Simulation summary

* Cu2Sc2P3 (space group No. 12): DFT-r2SCAN imaginary part of the interband dielectric function at 0.5 eV 12, imaginary part of the interband dielectric function at 0.75 eV 18, imaginary part of the interband dielectric function at 1 eV 22, imaginary part of the interband dielectric function at 1.25 eV 19, imaginary part of the interband dielectric function at 1.5 eV 19, imaginary part of the interband dielectric function at 2 eV 20
* CaSc2Pd9 (space group P4/mmm): DFT-r2SCAN imaginary part of the interband dielectric function at 0.5 eV 32, imaginary part of the interband dielectric function at 0.75 eV 14, imaginary part of the interband dielectric function at 1 eV 17, imaginary part of the interband dielectric function at 1.25 eV 12, imaginary part of the interband dielectric function at 1.5 eV 12, imaginary part of the interband dielectric function at 2 eV 19
* A15 AuTa3: DFT-r2SCAN imaginary part of the interband dielectric function at 3 eV 17, imaginary part of the interband dielectric function at 5 eV 8.9
* SnGa9Mg2 (space group No. 123): DFT-r2SCAN imaginary part of the interband dielectric function at 3 eV 6.3, imaginary part of the interband dielectric function at 5 eV 1.5